r2SCAN with HSE06 band edges gives Ni(Cu) in BiCuOSe (P4/nmm) (at the chemical potential limit most favorable to the defect) a formation energy with Fermi level in mid gap of 0.43 eV.
r2SCAN with HSE06 band edges gives Va(Ag) in AgAlO₂ (Pna2₁) (at the chemical potentials of the host's decomposition phases) (remark: further charges may be stable) a formation energy with Fermi level in mid gap of 1.04 eV.
r2SCAN with HSE06 band edges gives Va(Al) in SrGaAlS₄ (P4/nbm) (at the chemical potential limit most favorable to the defect) (remark: further charges may be stable) a formation energy with Fermi level in mid gap of 2.23 eV.
r2SCAN+rVV10 with HSE06 band edges gives Mg(Cu) in AgCu₂NbSe₄ (P-42m) (at the chemical potential limit most favorable to the defect) a formation energy with Fermi level in mid gap of 1.65 eV.
r2SCAN+rVV10 with HSE06 band edges gives Sb vacancy in Ba2AgSb (Fm-3m) (in the growth that favours it most) a formation energy with Fermi level in mid gap of 0.98 eV.
r2SCAN with HSE06 band edges gives S(Zn) in Zn₂SeS (P-4m2) (at the chemical potential limit most favorable to the defect) a formation energy with Fermi level in mid gap of 2.45 eV.
r2SCAN with HSE06 band edges gives Zr(Hf) in Hf₃ZrO₈ (P-1) (Wyckoff 2i, x = 0.22, y = 0.21, z = 0.48, growth conditions giving the defect its lowest formation energy) a formation energy with Fermi level in mid gap of 0.19 eV.
r2SCAN with HSE06 band edges gives Va(Ga) in Ga₄SnS₇ (Pc) (Wyckoff 2a (0.5, 0.07, 0.0), at the chemical potential limit that most favors the defect) (remark: further charges may be stable) a formation energy with Fermi level in mid gap of 1.51 eV.
r2SCAN+rVV10 with HSE06 band edges predicts that P(S) in Ge₂S₃ (Pnma) (Wyckoff 4c, x = 0.03, y = 0.25, z = 0.4, in the chemical potential limit that most favors the defect) (remark: further charges may be stable) has a formation energy with Fermi level in mid gap of 0.83 eV.
r2SCAN+rVV10 with HSE06 band edges predicts that interstitial H in I-Cu2WS4 (I-42m) (in the growth that favours it most) has a formation energy with Fermi level in mid gap of 1.77 eV.
r2SCAN+rVV10 with HSE06 band edges gives Zn vacancy in CsTmZnTe3 (Cmcm) (in the growth that favours it most) (remark: further charges may be stable) a formation energy with Fermi level in mid gap of 0.07 eV.
r2SCAN with HSE06 band edges gives N on O's site in Li4InAsO6 (C2) (site 4c at 0.22 0.3 0.73, in the growth that favours it most) a formation energy with Fermi level in mid gap of 2.89 eV.
r2SCAN with HSE06 band edges gives N(O) in monoclinic ZnSiO₃ pyroxene (8f position, fractional coordinates 0.14, 0.47, 0.47, synthesis conditions most favouring the defect) a formation energy with Fermi level in mid gap of 2.24 eV.
r2SCAN with HSE06 band edges predicts that P(Si) in Zr₃SiO₈ (I-42m) (at the chemical potential limit most favorable to the defect) (remark: further charges may be stable) has a formation energy with Fermi level in mid gap of -0.86 eV.
r2SCAN with HSE06 band edges gives a native vanadium interstitial in InVO₄-III (at the chemical potential limit most favorable to the defect) a formation energy with Fermi level in mid gap of 0.93 eV.
r2SCAN with HSE06 band edges gives Va(Zn) in SrZn₂(AsO₄)₂ (P2₁/c) (Wyckoff site 4e at 0.43, 0.07, 0.72, growth conditions giving the lowest defect formation energy) (remark: further charges may be stable) a formation energy with Fermi level in mid gap of 3.07 eV.
r2SCAN with HSE06 band edges predicts that Sn(Bi) in BiMg₂O₂(PO₄) (Pnma) (at the chemical potential limit most favorable to the defect) has a formation energy with Fermi level in mid gap of 1.62 eV.
r2SCAN with HSE06 band edges gives P(Si) in K₅Y₂Si₄O₁₃F (P2₁/m) (Wyckoff site 2e at 0.21, 0.25, 0.08, growth conditions giving the lowest defect formation energy) a formation energy with Fermi level in mid gap of 0.05 eV.
r2SCAN with HSE06 band edges predicts that S(Zn) in Zn₂OS (I-42d) (at the chemical potential limit most favorable to the defect) (remark: further charges may be stable) has a formation energy with Fermi level in mid gap of 3.23 eV.
r2SCAN with HSE06 band edges predicts that W on Nb's site in sulvanite Cu3NbS4 (P-43m) (in the growth that favours it most) has a formation energy with Fermi level in mid gap of 0.30 eV.
r2SCAN+rVV10 with HSE06 band edges gives Caᵢ in Ba₂CaBi₂ (Cmc2₁) (at the chemical potential limit most favorable to the defect) (remark: further charges may be stable) a formation energy with Fermi level in mid gap of 0.00 eV.
r2SCAN with HSE06 band edges gives Li(Hg) in aktashite (Cu₆Hg₃As₄S₁₂) (at the chemical potential limit most favorable to the defect) a formation energy with Fermi level in mid gap of -0.45 eV.
r2SCAN with HSE06 band edges gives Cl vacancy in matlockite-type SrClF (P4/nmm) (in the growth that favours it most) a formation energy with Fermi level in mid gap of -1.34 eV.
r2SCAN+rVV10 with HSE06 band edges gives Se(Mo) in MoSeS (P-3m1) (at the chemical potential limit most favorable to the defect) (remark: further charges may be stable) a formation energy with Fermi level in mid gap of 3.56 eV.